Simulation summary

ωB97M-V//ωB97X-D3(BJ) run on gaseous Hf(OMe)4(SMe2), name: (dimethyl sulfide)tetramethoxohafnium finished: sulfur 3p content of the orbital containing the added electron in the fragmented negative ion = 78 %, carbon 2p content of the orbital containing the added electron in the fragmented negative ion = 13 %, hydrogen 1s content of the orbital containing the added electron in the fragmented negative ion = 4 %, r.m.s. radius of the captured electron's orbital in the anion after dissociation = 1.9 angstrom